Calculated properties

PbAl2S4 in I422 by SG4 => Debye temperature Θ_D from the average sound velocity 290.4 K